Crystal  Case  Theory  Remark  Segregation energy from a substitutional site in bulk TiN (negative if bound) [eV]
Cl substituting for N at the Σ5 (210)[001] symmetric tilt grain boundary in rock-salt TiN  substituting on the most compressed N site, one solute atom per 0.80 nm²  DFT-r2SCAN  not checked against measurements; may not be fully relaxed  0.15